Computed values

We ran HSE06 on Sc on the Hf site (ScHf) in monoclinic HfO2 (charge 0, spin 1/2, about C1 symmetry, nucleus: Hf with 7 O at 2.03 to 2.21 Å, 2.14 Å from the atom with the most spin) (remark: a lower, rearranged state exists; the isotropic part lacks core polarization) and found that its ¹⁷⁷Hf Fermi contact hyperfine interaction is -18.9 MHz and its ¹⁷⁷Hf dipolar HFC A_dip (A∥ = A_iso + 2A_dip) is -0.80 MHz.